First-principles data

[PET-OMat-S+D3(BJ) (machine-learned potential)] InGaS2Se (0 1 0) (Cm), 5.7 Å film: surface energy = 0.57 J/m2
[EAM (force field)] TaMo (1 1 0) (P4mm), 6.8 Å film: surface energy = 2.11 J/m2
[DFT (r2SCAN)] CaAuAs (P-6m2), (11-20) surface, 6.5 Å film: surface energy = 0.83 J/m2
[DFT (LDA)] LiSrZnF6 (11-20) (P312), 5.1 Å film (remark: doubtful: it includes the strain energy of another functional's geometry): surface energy = 0.58 J/m2
[DFT (r2SCAN)] copper(II) molybdate-III (0 1 0) (P-1), 9.7 Å film (remark: not the ground state): surface energy = 0.87 J/m2
[AM05] CaAu2GaAl (I-4m2), (100) surface, 4.1 Å film (remark: doubtful: it includes the strain energy of another functional's geometry): surface energy = 1.19 J/m2
[DFT (PBEsol)] TaVSi (1 0 0) (P4/nmm), 8.8 Å film: surface energy = 3.04 J/m2
[DFT (r2SCAN)] ScTi3 (0 0 1) (Cmcm), 7.0 Å film: surface energy = 1.90 J/m2
[DFT (PBEsol)] Pd2Si (P4/nmm), (100) surface, 3.7 Å film: surface energy = 1.45 J/m2
[SCAN+rVV10] Hf2MoPtSi2 (1 1 0) (Pmc21), 10.1 Å film (remark: doubtful: it includes the strain energy of another functional's geometry): surface energy = 2.78 J/m2
[hybrid DFT (HSE06)] TaWMoSi6 (1 1 0) (I4mm), 4.5 Å film (remark: doubtful: it includes the strain energy of another functional's geometry): surface energy = 2.41 J/m2
[HISS] SrCuO6I (11-20) (P312), 5.1 Å film (remark: doubtful: it includes the strain energy of another functional's geometry): surface energy = 1.09 J/m2
[DFT (PBEsol)] Pd7SnGe2 (1 0 0) (I4/mmm), 4.0 Å film: surface energy = 1.46 J/m2
[OFR2] Ta3Ni2 (I4/mmm), (110) surface, 8.9 Å film (remark: doubtful: it includes the strain energy of another functional's geometry): surface energy = 2.58 J/m2
[vdW-DF-cx] CrIrNi (P21/m), (010) surface, 6.2 Å film (remark: doubtful: it includes the strain energy of another functional's geometry): surface energy = 3.18 J/m2
[SOGGA] CaZrP2 (11-20) (R3m), 5.7 Å film (remark: doubtful: it includes the strain energy of another functional's geometry): surface energy = 1.40 J/m2